First-principles data

formula & symmetry & system & functional & remark & result \\
\hline
Pb2ZrTiO6 & R3m & Sc on Ti's site & r2SCAN meta-GGA & this charge state isn't settled & Sc–O nearest-neighbour bond length for charge +3 2.00 Å; Δr(Sc) from the lattice site, q = +3 0.20 Å; Sc–O nearest-neighbour bond length for charge -1 2.05 Å; Δr(Sc) from the lattice site, q = -1 0.04 Å \\
WO3 & No. 14 & Sc_W & r2SCAN meta-GGA & this charge state isn't settled & Sc–O nearest-neighbour bond length for charge -3 2.00 Å; Δr(Sc) from the lattice site, q = -3 0.04 Å \\